TaMoS4 (P-6m2), +3% biaxial (0001) strain at constant perpendicular cell length by PBE+D3(BJ) => mean distance to the closest neighbouring atom 2.457 angstrom, minimum first-shell coordination distance d_min of Ta 2.473 angstrom, maximum first-shell Ta–neighbour separation r_max 2.473 angstrom
PdNi3Si4 (Pm) by SevenNet-l3i5 (machine-learned potential) => volume per atom 12.9 Å³/atom
ZrSiC2 (P3m1), ε_biax = +1.6% in the (0001) plane by PET-OMat-S (machine-learned potential) => ΔE vs. the undeformed cell 6.570 meV per atom, direction-averaged in-plane stress σ_ip (positive for tension) 4.724 GPa
ordered Mg0.375Cd0.625 (P3m1), uniaxial strain ∥ [1-100]: +3% by MACE-MPA-0 (machine-learned potential) => volume per atom 22.7 Å³/atom
ordered Ge1.5Si1.5N4 (P-6), ε_biax = -2% in the (0001) plane by LAK => electron effective mass 0.38 m0
RhCu2Al6 (P2/m) by PET-OMAD-S (machine-learned potential) => compression modulus 106 GPa
Ba2LaNbO6 (C2/m), ε_biax = -1.2% in the (001) plane by PET-OMAD-S (machine-learned potential) (remark: without LO-TO splitting) => top zone-centre optical mode 729 1/cm
Al3AsSb2 (P3m1) by WC (remark: doubtful: the gap is so narrow that the bands may be crossed or inverted) => theoretical bandgap energy 0.14 eV